Q: What does DFT-LDA give for the cubic NH4At(110) surface [P-43m] (slab thickness = 15.4 Å)?
A: The theoretical smallest valence-to-conduction band gap at the same k-point is 4.679 eV.

Q: What does HSE06 hybrid DFT give for the tetragonal MnAgZn(110) surface [P4/nmm] (slab thickness = 7.9 Å)?
A: The density of states within about 0.2 eV of the Fermi energy is 0.477 states/eV per atom.

Task: estimate the r2SCAN meta-GGA result for the orthorhombic RbK2Cl3(010) surface [Immm] (slab thickness = 9.5 Å).
Answer: mean nearest-neighbour distance 3.166 Å, slab thickness between the outermost nuclei 6.504 Å and separation of the closest pair of atoms 3.140 Å

Q: What does HSE06 hybrid DFT give for the tetragonal ScZrTiAl(100) surface [P4/nmm] (slab thickness = 10.4 Å)?
A: The theoretical band gap E_g is 0.00 eV.

Task: estimate the DFT (PBEsol) result for VCr2Co4Rh [I4/mmm].
Answer: mass density 9.349 g/cm^3, mean nearest-neighbour distance 2.492 Å, lattice parameter a 4.985 Å, c-axis lattice parameter 7.056 Å, avg. distance from Rh to its 12 NNs 2.493 Å and avg. distance from Co to its 12 NNs 2.493 Å

Task: estimate the HSE06 hybrid DFT result for the orthorhombic Cd2HgO3(010) surface [Imm2] (slab thickness = 5.4 Å) (remark: doubtful: it includes the strain energy of another functional's geometry).
Answer: surface energy σ 0.79 J/m^2

Q: What does SCAN+rVV10 give for an arsenic atom occupying an antimony lattice site in trigonal EuMg2Sb2 [P-3m1] (16.7% As doping)?
A: The density of states within about 0.4 eV of the Fermi energy is 1.241 states/eV per atom, the spin polarisation of the electronic states near the Fermi level is 99.23 %, the net spin magnetic moment per cell is 21 μB and the largest on-site spin moment is 6.652 μB.

Task: estimate the AM05 result for tetragonal CrAu6In [P4/mmm] (remark: not the ground state).
Answer: density of states within about 0.4 eV of the Fermi energy 0.433 states/eV per atom, spin polarisation of the electronic states near the Fermi level 7.25 % and largest on-site spin moment 3.701 μB

Task: estimate the r2SCAN meta-GGA result for tetragonal Y3Si2 [P4/mbm].
Answer: lattice parameter a 7.496 Å and c-axis lattice parameter 4.245 Å

Q: What does BEEF-vdW give for a neutral H interstitial in SrAu2In [P63/mmc] (32-atom cell)?
A: The density of states within about 0.4 eV of the Fermi energy is 0.449 states/eV per atom.

Q: What does DFT (PBEsol) give for Cs substituting for K (9-fold site) in K3Ni2F7 [I4/mmm] (1 in 6) (remark: not the ground state)?
A: The net spin magnetic moment per cell is 8 μB and the largest on-site spin moment is 1.701 μB.

Task: estimate the DFT (PBEsol) result for rhombohedral Fe8Al3 [R-3m] (remark: without LO-TO splitting).
Answer: top zone-centre optical mode 400 1/cm